{"formula": "orthorhombic K₂O₂Pd", "sg": "Cmc2₁", "case": "neutral Li interstitial defect, 30-atom supercell", "xc": "HSE06 hybrid DFT", "remark": "doubtful", "computed maximum gap around the Fermi energy [eV]": 1.654}